Calculated properties

r2SCAN gives Pd<sub>16</sub>C (Im-3m, no. 229) (remark: the magnetic order is undecided) a largest atomic moment of 0.25 μB, a magnetisation of 0.14 T, a size of the spin polarisation at Fermi level of 48 % and a lead of parallel spins over the best other order of 3.4 meV per magnetic atom.
r2SCAN gives Rh₂PrSi₂ (I4/mmm, #139) an elongation of the equilibrium shape of 1, a flatness of the equilibrium shape of 1.26, a share of the equilibrium shape on its main form of face of 35.4 %, a mean surface energy of the equilibrium shape of 1.64 J/m², a formation energy of a 5 nm particle of -0.915 eV per atom and a sphericity of the equilibrium shape of 0.95.
r2SCAN gives Ba<sub>5</sub>Ge<sub>2</sub>N<sub>6</sub> (P2<sub>1</sub>2<sub>1</sub>2<sub>1</sub>, no. 19) a calculated band gap of 2.0 eV.
r2SCAN predicts that Ti<sub>12</sub>AlSi<sub>3</sub>C<sub>8</sub> (P6<sub>3</sub>/mmc, no. 194) has a magnetic moment of 0.0 μB/atom.